First-principles data

DFT (r2SCAN) gives substitutional N on the O site in amorphous Ga-Zn-O (Ga:Zn = 1:1) (remark: a learned potential made the glass; not checked against measurements, and a related check on crystals missed; a single hole may be bound too weakly) a standard deviation over sites of the effective correlation energy U of 0.33 eV. binary-encounter-Bethe (BEB) theory on G0W0 levels//ωB97X-D3(BJ) predicts that gaseous SeF2 (name: selenium difluoride) (remark: this method missed its lab check) has a peak total electron-impact ionisation cross-section of 5.95 Å². r2SCAN with a full core hole gives an O atom (neighbours Zn at 1.92 Å (which has 4 O), In at 2.03 Å (5 O), In at 2.07 Å (6 O)) in amorphous In-Ga-Zn-O (In:Ga:Zn = 5:1:3) (defect-free, quenched sample 6, rearranged to a lower form, 1 eV broadening, energy scale calibrated to ZnO's measured peak) (remark: not checked against measurements; a learned potential made the glass) a cross section at the 1st of 4 maxima in the O K-edge NEXAFS spectrum of 0.90 Mb, an O K-edge XAS peak cross-section (peak 2 of 4) of 0.69 Mb, a σ_peak (O K-edge XAS, peak 3 of 4) of 0.55 Mb and an O K-edge XAS peak cross-section (peak 4 of 4) of 0.44 Mb. DD-r2SCAN predicts that a sulfur substitutional on oxygen in monoclinic Ga2O3 (on the O site with 3 Ga neighbours at a mean 1.91 Å, net spin 0 μB at charge +2 and 1 μB at charge +1) (remark: a lower electronic state was found; one charge is never the lowest (negative U); one vibration describes it poorly; from an extrapolated curve; such barriers missed their lab check, and real ones can be far lower) has a classical electron capture barrier at charge +2 from the configuration coordinate diagram of 0.00 eV and a Marcus barrier for conduction-band electron capture by the +2 charge state of 0.00 eV. r2SCAN+rVV10 predicts that wurtzite GaN co-doped with Be (16.7% of cation sites) and Si (16.7% of cation sites) (stress-free, one quasi-random Ga32Be8Si8N48 cell, uniform polarization reversal through the layered hexagonal structure) (remark: this method missed its lab check; real films switch at far lower fields) has an Ec (intrinsic, max. path slope, forward) of 40.4 MV/cm and a homogeneous-switching coercive field from the path's steepest slope, backward of 41.6 MV/cm. binary-encounter-Bethe (BEB) theory on G0W0 levels//ωB97X-D3(BJ) predicts that gaseous Ge(dmae)2 (name: bis(2-dimethylaminoethoxo)germanium) (remark: not checked against measurements) has an electron-impact total ionization cross section (TICS) at 50 eV of 34.6 Å², an electron-impact total ionization cross section (TICS) at 70 eV of 36.6 Å², an electron-impact total ionization cross section (TICS) at 100 eV of 35.6 Å², an electron-impact total ionization cross section (TICS) at 200 eV of 28.3 Å², an electron-impact total ionization cross section (TICS) at 500 eV of 16.6 Å² and an electron-impact total ionization cross section (TICS) at 1000 eV of 10.1 Å². HSE06 on r2SCAN geometries predicts that an O atom (bonded to 3 Ga; 2.77 Å from the defect) at an O vacancy holding one H (charge -1; as H on metal; the missing O was bonded to 3 Ga; nearest metals Ga at 1.6 Å, Ga at 1.7 Å, Ga at 2.1 Å, Ga at 3.4 Å and Ga at 3.5 Å) in amorphous In-Ga-Zn oxide (In:Ga:Zn = 1:4:1) (remark: such values missed their lab check; a learned potential made the glass; metals trap two of the electrons, and in HSE06 such forms are almost never as stable as charge +1) has a ¹⁷O QCC (C_Q) of 5.46 MHz. harmonic transition-state theory on RPBE//rev-vdW-DF2 predicts that the reaction NH3* + O* → NH2* + OH* on the Ir(100) surface (remark: a lower minimum lies just before the saddle) has a base-10 logarithm of the per-site forward rate constant in s⁻¹ at 200 °C and unit coverages of 6.5, a base-10 logarithm of the per-site forward rate constant in s⁻¹ at 300 °C and unit coverages of 7.5 and a base-10 logarithm of the per-site forward rate constant in s⁻¹ at 400 °C and unit coverages of 8.1. HISS gives interstitial hydrogen close to the interface between Al2O3 and In0.5Ga0.5As(110) (0.1 Å into the amorphous Al2O3 from interface 2, the lower (110) face of In0.5Ga0.5As against Al2O3, bonded to 1 As at charge +1, bonded to 1 As at charge -1, Fermi level at the VBM of In0.5Ga0.5As, against H2 molecules) (remark: one site in one model; not converged with the cell's size; not checked against measurements) an E_f (q = -1) of 0.40 eV. r2SCAN ΔSCF gives Sb on Ge's site next to Sn on Ge's site in diamond-cubic Ge in Fd-3m (at the measured lattice, charge +1, atom: Ge with 3 Ge at 2.44 to 2.45 Å and 1 Sb at 2.61 Å, 2.6 Å from the defect) (remark: such values missed their lab check; one k-point can split like atoms by about 0.3 eV) a ΔBE(Ge 2p) vs. defect-free bulk of 0.42 eV, an initial-state Ge 2p binding-energy shift with respect to the pristine crystal of 0.43 eV and a final-state contribution to the Ge 2p core-level shift relative to the perfect crystal of -0.01 eV. rev-vdW-DF2 predicts that SiH2I2 adsorbed on Ni/Si-terminated NiSi(111) precovered with 1.9 Me-amd per nm² (1.54 nm² cell, Me-amd: N,N'-dimethylacetamidinate) (remark: a pose with a barely broken bond is lower; an adsorbed state may be short-lived; it may split as it lands; the search may have missed a lower arrangement of the layer) has a maximum I-Si bond length within the adsorbate of 2.50 angstrom and a silicon–hydrogen bond length in the adsorbate of 1.48 angstrom. hybrid DFT (HSE06) gives the antimony-carbon pair (Sb_Si–C_i) in c-Si (net spin 0 μB at charge +1 and 1 μB at charge 0) (remark: such barriers missed their lab check, and real ones can be far lower) a Marcus barrier for hole capture in charge state 0 of 0.47 eV. harmonic transition-state theory on rev-vdW-DF2 gives NH2* + O* → NH* + OH* on Ti5Si3(0001) (Si/Ti termination) (remark: this method missed its lab check on barriers; the program warned about an electronic state; a much lower path may exist) a log10 of the reverse reaction rate per site in s⁻¹ at unit coverages and 300 °C of -4.4. hybrid DFT (HSE06) predicts that a gold substitutional on gallium in zinc-blende AsGa in F-43m, No. 216 (charge +1, spin 3/2, about C3v symmetry, nucleus: As with 4 Ga at 2.45 to 2.46 Å, 6.17 Å from the atom with the most spin, mean of 3 alike) (remark: the ground state is unsure; the isotropic part lacks core polarization; in a test radical the isotropic part was over 25% off the all-electron value) has a ⁷⁵As isotropic hfcc of 9.01 MHz and a ⁷⁵As anisotropic hyperfine constant b (A∥ = a + 2b) of 4.91 MHz. HISS gives Mo-on-Si substitution near the interface between an amorphous SiO2 overlayer and a MoS2 monolayer (6.9 Å into the amorphous SiO2 from interface 2, at a site bonded to 4 O) (remark: one site in one model; shallow levels aren't counted) a stable defect charge at EF = EV of 1L-MoS2 of 1 e and a stable defect charge at EC − EF = 0 in 1L MoS2 of 0.00 e. ωB97X-D3(BJ) gives the RuOClF3···Al(CH3)2F product complex formed by gas-phase ligand exchange between RuOF4 and Al(CH3)2Cl (singlet) a ΔS(298 K, 1 bar) relative to separated reactants of -179.7 J/(mol K), a bond length d_F–Al of the additional bond between the two reacting species of 1.85 angstrom, a Mayer bond index of the additional F–Al bond joining the two reactants of 0.50, a bond length d_O–Cl of the additional bond between the two reacting species of 3.03 angstrom, a Mayer bond index of the additional O–Cl bond joining the two reactants of 0.15 and a Hirshfeld charge of the first reactant fragment of -0.05 e. r2SCAN ΔSCF predicts that a Ga atom (neighbours O at 1.82, 1.86 and 1.88 Å; H at 1.61 Å; nearest metal Ga at 3.14 Å; 1.61 Å from the defect) at an O vacancy holding one H (charge +1; as H on metal; the missing O was bonded to 2 In and 1 Ga; nearest metals Ga at 1.9 Å, In at 2.3 Å, In at 2.6 Å, In at 3.2 Å and In at 3.4 Å) in amorphous In-Ga-O with In:Ga = 2:1 (remark: not checked against measurements; a learned potential made the glass; without the cell's charged background, about 0.2 eV higher per unit of positive charge) has an EB(Ga 2p) − ⟨EB(Ga 2p, defect-free film)⟩ of 0.31 eV. HSE06 ΔSCF on r2SCAN geometries predicts that an In atom (with a share of the trapped electrons; neighbours O at 2.28, 2.29, 2.34 and 2.42 Å; H at 2.30 Å; nearest metal Zn at 2.81 Å; 1.68 Å from the defect) at an O vacancy with one H 2.1 Å away (charge -1; as H on metal; the missing O was bonded to 3 In and 1 Zn; the metals nearest to the vacant site are Zn at 1.7 Å, In at 1.7 Å, In at 2.1 Å, In at 2.6 Å and Zn at 3.6 Å) in amorphous In-Ga-Zn-O (In:Ga:Zn = 2:1:2) (remark: not checked against measurements; a learned potential made the glass; it may ionize in a larger cell; metals trap two of the electrons, and in HSE06 such forms are almost never as stable as charge +1; without the cell's charged background, about 0.2 eV higher per unit of positive charge) has an EB(In 3d) − ⟨EB(In 3d, defect-free film)⟩ of -0.22 eV. rev-vdW-DF2 gives OH* dissociation to H* + O* on Si-precovered (17.7 nm⁻²) Si-terminated Mo3Si(110) (1.35 nm² cell) (remark: this method missed its lab check on clean surfaces' barriers; the surface itself rearranges; the layer rearranges into a lower form than its reference; the search may have missed a lower arrangement of the layer; the barrier may be too low, as DFT didn't follow the whole path) a reverse Ea relative to isolated adsorbed products of 1.63 eV. DFT-PBEsol gives a single Ta adatom at a B step (with a triangular microfacet) of Os(0001) (remark: the same calculation in r2SCAN+rVV10 missed its lab check on barriers) an energy barrier for adatom hops across the upper terrace of 0.628 eV, a ledge diffusion barrier, hopping at the foot of the step of 0.899 eV, an Ea for step descent by hopping (initial state at the upper step edge) of 1.166 eV, a Schwoebel barrier for hopping over the step edge (descent saddle less terrace saddle) of 0.708 eV, a step-down diffusion barrier via atomic exchange, relative to the upper-edge site of 1.159 eV and an Ehrlich–Schwöbel barrier via atomic exchange (saddle-point energy at the step minus that on the terrace) of 0.701 eV. ωB97M-V//r2SCAN+rVV10 predicts that the reaction Zr* + THF(g) → Zr(THF)* at a top Zr atom (originally bonded to 6 F; already out on the surface, 6.4 Å from its lattice site) on ZrO2(-111) (monoclinic, fluorinated surface, 18.0 F/nm²) (in a rebuilt form of the surface, 1.33 nm² cell) (remark: not checked against measurements; includes a rearrangement of the surface; the surface has many rebuilt forms, and lower ones may exist; the surface is metastable, as it has a lower form) has a ΔE of ligand uptake of -1.68 eV. DFT-PBEsol predicts that sodium and boron co-doped zinc blende ZnO, 4.17 at.% Na and 4.17 at.% B on the cation sublattice (stress-free, one quasi-random Zn44Na2B2O48 cell) (remark: not checked against measurements) has an energy referenced to the wurtzite polymorph of 20.0 meV per formula unit. RPBE gives BaO3Ti in P4mm, No. 99 (tetragonal perovskite structure, in shear on (011) along [100], other stresses relaxed) (remark: in r2SCAN the structure is unstable, or nearly so, even before it's strained; the structure may change to another form before the highest stress) a shear stress based on instantaneous area at a shear strain γ of 8.8% of 5.53 GPa, a shear stress based on instantaneous area at a shear strain γ of 9.2% of 5.79 GPa, a shear stress based on instantaneous area at a shear strain γ of 9.6% of 6.06 GPa, a shear stress based on instantaneous area at a shear strain γ of 10.1% of 6.22 GPa, a shear stress based on instantaneous area at a shear strain γ of 10.5% of 6.37 GPa and a shear stress based on instantaneous area at a shear strain γ of 11.4% of 6.49 GPa. DLPNO-CCSD(T)/CBS//B3LYP-D4 plus ωB97M-V/SMD solvation gives the aqueous cleavage of the Si-Sb bond of SiF3-SbH2 (a cluster model of antimony-doped silicon) by F⁻ (3 further explicit waters, etchant at 1 mol/L, associative path) (remark: this method missed its lab check) a ΔG‡ of TS4 (H transfer) measured from the separated reactants at 25 °C of -5.1 kJ mol⁻¹ and a relative Gibbs energy of the post-reaction complex (25 °C, separated reactants as zero) of -101.5 kJ mol⁻¹. r2SCAN molecular dynamics predicts that one impact of a neutral 25 eV Ar atom on initially bare monoclinic HfO2(-111), after adding 10.7 HCl per nm² (incident along the normal, on a line that passes 1.65 Å from Cl 1.4 Å below the top and 0.67 Å from H 4.0 Å below the top, slab at 0 K) (remark: the total energy wasn't well conserved; one trajectory, not a mean) has a total kinetic energy of the atoms remaining at the end of the 630 fs trajectory of 4.12 eV, a ΔPE at the last time step (630 fs) of 6.59 eV and an energy lost to the surrounding solid (modeled as damping) by the end of the simulation at 630 fs of 12.87 eV. finite-field PBEsol predicts that those unreacted O-H bonds that were held in place (3 per cell) around the step O-HfCl3* + H2O → O-HfCl2(OH)* + HCl (earlier: HfCl4 binds at O-H and loses Cl as HCl) on hydroxylated (-111) surface of monoclinic ZrO2 with 4.5 bridging OH groups per nm² (1.3 nm² cell) (remark: not checked against measurements; the product may have lower forms; each bond is taken as a local mode) has a total IR absorption intensity of these bonds' stretches in the step's product state (E-field along the surface normal) of 34 km/mol. harmonic transition-state theory on RPBE//rev-vdW-DF2 gives the reaction HI* + O* → OH* + I* on Al-terminated D023-ZrAl3(110) (remark: no saddle was found on the path) a base-10 logarithm of the per-site forward rate constant in s⁻¹ at 200 °C and unit coverages of 12.3, a base-10 logarithm of the per-site forward rate constant in s⁻¹ at 300 °C and unit coverages of 12.5, a base-10 logarithm of the per-site forward rate constant in s⁻¹ at 400 °C and unit coverages of 12.6 and a log10 of the reverse reaction rate per site in s⁻¹ at unit coverages and 300 °C of 0.7. B3LYP-D4/C-PCM predicts that the second intermediate in the aqueous cleavage of the Si-N bond of SiF2-NH in the ring SiF2NH(SiH2NH)2 (a cluster model of silicon nitride) by water (helped by H3PO4) (3 further explicit waters, etchant at 1 mol/L, associative path; at this point: adduct) has a Si(central)–N(leaving) bond length of 1.726 angstrom, a new Si–O bond length of 1.802 angstrom and an entering group–reaction centre–leaving group bond angle of 88 degrees. DFT-PBEsol gives gallium interstitial migration in rhombohedral perovskite AlLaO3 (path: the lowest for long-range travel, charge +1) (remark: rough, as the host's stress is far from linear; a rival form or path lies close; not checked against measurements) a lowest principal value of the elastic dipole difference, saddle point minus orientation-averaged ground state (positive = expansive) of -2.0 eV, a middle principal value of the elastic dipole difference between the transition state and the orientational average of the ground state, positive for expansion of -1.4 eV and a ΔP_max, largest principal elastic dipole of the transition state after subtracting the orientation-averaged ground-state dipole (positive for dilatation of the crystal) of 20.8 eV. RPBE//rev-vdW-DF2 gives the reaction Cu(P(CH3)3)(acac)* → Cu(acac)* + P(CH3)3* on Al-terminated θ-CuAl2(001) precovered with 16.4 H per nm² (1.83 nm² cell, acac: acetylacetonate) (remark: the saddle has no imaginary mode on a rigid slab; the surface itself rearranges; the layer rearranges into a higher form than its reference, and a lower one may exist; may include a further rebuilding of the surface; the clean surface's value is doubtful) a ΔETS relative to the clean surface (gas-phase reference for both) of 2.78 eV. DFT (LDA) gives perovskite CaTiO3:Bi,Sc (4 Bi_Ca + 4 Sc_Ti per 8 f.u.) (one quasi-random cell, stress-free, space group Cc, pseudocubic axes a ≤ b ≤ c) (remark: the same calculation in r2SCAN+rVV10 missed its lab check; the perovskite cell's tilts and polarity may come from its cation order; the cell is polar, so this may be a frozen ferroelectric's response) a soft-mode frequency ωs in the a direction of 76 cm^-1, a frequency of the soft mode polarized along b of 76 cm^-1, a polar soft-mode frequency ωSM along c of 46 cm^-1, a ratio of the soft-mode dielectric strength to the ionic permittivity along a of 0.10, a soft-mode share of the b-axis lattice permittivity of 0.10 and a ratio of the soft-mode dielectric strength to the ionic permittivity along c of 0.28. hybrid DFT (HSE06) gives a nitrogen substitutional on selenium in ordered Mg0.125Zn0.875Se in F-43m, No. 216 (an ordered alloy, on the 16e site with 3 Zn + 1 Mg neighbours at a mean 2.47 Å, with the pure elements as reservoirs) (remark: not checked against measurements) a formation energy (EF = Eg/2) of 2.54 eV, a ground-state defect charge for EF − EV = Eg/2 of -1 e and an E_form at the VBM (q = -1) of 3.78 eV.